First-principles data

## SrSb4O6Br2 [I4/mmm]
DFT (r2SCAN) results
electron effective mass m*: 0.34 mₑ

## C₃₂H₃₀O₈S₂ [P-1], under 1 GPa pressure
HSE06+D3(BJ) results
remark: doubtful: the result may have an error that comes from the set-up or the analysis
electron effective mass m*: 3.77 mₑ

## Sn2GeS6 [R-3], at 3 GPa
r²SCAN+rVV10 results
electron effective mass m*: 0.36 mₑ

## CaBi₂HfO₆ [P-6m2]
AM05 results
electron effective mass m*: 0.66 mₑ

## Mg₂YSbO₆ [R3]
DFT (r2SCAN) results
electron effective mass m*: 0.46 mₑ

## Rb2ZnSnTe4 [I-42m], -1% uniaxial strain along [001]
DFT (r2SCAN) results
electron effective mass m*: 0.35 mₑ

## Na₂SrSe₂ [P-3m1]
mTASK results
electron effective mass m*: 0.68 mₑ

## C₄H₆N₄O₃S₂ [P-1], under 1 GPa pressure
r²SCAN+D3(BJ)-ATM results
remark: doubtful
electron effective mass m*: 2.81 mₑ